mBJ run on ordered Ga₀.₇₅Al₀.₂₅N [No. 8] finished: electron effective mass = 0.27 m_e
RPBE run on ordered CdS₀.₂Se₀.₈ [No. 160] finished: electron effective mass = 0.08 m_e
PBE+D3(BJ) run on Be₂Cd₂HgTe₅ [No. 160] finished: electron effective mass = 0.10 m_e
DFT (PBEsol) run on ScPb₂NbO₆ [No. 38] (remark: doubtful) finished: electron effective mass = 1.02 m_e
r2SCAN+D3(BJ) run on ordered Hf₀.₈Zr₀.₂Se₂ [No. 12], 2D sheet, 1 monolayer (remark: doubtful) finished: electron effective mass = 0.40 m_e
DFT (r2SCAN) run on HfPtSSe3 [Pm], sheet, 2 layers (remark: doubtful) finished: electron effective mass = 0.54 m_e
DFT (PBE) run on TiWO₅ [No. 31] finished: electron effective mass = 0.84 m_e
DFT (PBE) run on Ba₂ZrSnO₆ [No. 225] finished: electron effective mass = 0.45 m_e
RPBE run on Sc₂TiSiO₇ [No. 8] finished: electron effective mass = 3.14 m_e
PBE+U run on MgTaVO₆ [No. 38] (remark: doubtful) finished: electron effective mass = 2.61 m_e
rev-vdW-DF2 run on GeSb₂S₂Te₂ [No. 160] finished: electron effective mass = 0.20 m_e
DFT (PBEsol) run on Ge₂Hf₃SiN₈ [No. 6] finished: electron effective mass = 0.42 m_e